Computed values

With r2SCAN+rVV10, we obtain for BHgLiS3 (P-6c2) a net magnetic moment of 0.0 μB/atom.
Calculations on MoSi2-type Ti2Pd (I4/mmm) with r²SCAN yield a phonon-limited resistivity at 300 K of 15 μΩ cm.